[PET-MAD-S 1.6 (machine-learned potential)] ordered Hf2.5Zr2.5Pt3 in Amm2, #38, ε_biax = +0.5% in the (001) plane: volume = 19.6 Å^3/atom
[DFT-PBE] alpha-elemental iron, ε = -3.6% along [001], all other strain components zero: net magnetic moment μ = 2.03 μB/atom [observed: unstrained Fe (Im-3m): saturation moment per atom 2.22 μB (ground state)]
[DFT-PBE] Ti12In2TlSn in P-6m2, +2.25% uniaxial strain along [0001], other dimensions held: calculated band gap = 0.00 eV
[r2SCAN+rVV10] WSeTe in P3m1, #156: average vF = 3.506 10⁵ m/s
[DFT-PBE] Ta3Se4S2, nanosheet: work function Φ = 4.77 eV
[r2SCAN+D3(BJ)] ordered In0.125Ga0.875Se in P3m1, #156: hole effective mass mh* harmonically averaged over directions = 0.259 mₑ
[GFN1-xTB (tight binding)] NbW2MoS8 in P-6m2, #187: lowest q = 0 optical phonon frequency ν_opt (minus sign if imaginary) = 13.14 1/cm
[DFT-PBEsol] Ta2VOs in Fm-3m, #225: near-Fermi-level density of states (DOS, window half-width ≈ 0.2 eV) = 0.599 states/eV per atom, average vF = 4.716 10⁵ m/s
[DFT-r2SCAN] carbon in R-3, #148 (remark: without LO-TO splitting): highest-frequency Γ mode without LO–TO splitting = 1284 1/cm [observed: C (diamond, Fd-3m): highest zone-centre phonon 1332 cm⁻¹ (single crystal, T2g, Raman)]
[PET-OMat-S+D3(BJ) (machine-learned potential)] ordered W0.5Mo0.5SSe in P3m1, #156, ε_biax = +1% in the (0001) plane (remark: without LO-TO splitting): highest-frequency Γ mode without LO–TO splitting = 438 1/cm
[DFT-PBEsol] ZrSn3C4 in P-43m (remark: without LO-TO splitting): highest-frequency Γ mode without LO–TO splitting = 692 1/cm
[DFT-r2SCAN] B2NP in P3m1: electron band mass = 0.41 mₑ